Task: estimate the DFT-LDA result for Fe4PtNi in P6/mmm (+2% biaxial strain in the (0001) plane, other dimensions held).
Answer: net spin moment 1.49 Bohr magnetons per atom

Task: estimate the DFT (PBEsol) result for CsRbIrCl4Br2 in I-4m2 (+3.6% biaxial strain in the (001) plane, other dimensions held).
Answer: net spin moment 0.11 Bohr magnetons per atom

Task: estimate the r2SCAN0 result for La₂NiO₄ in I4/mmm.
Answer: net spin moment 0.00 Bohr magnetons per atom

Q: What does HSE06 hybrid DFT give for Li₅Co₂S₄Br in Imm2?
A: The net spin moment is 0.00 Bohr magnetons per atom.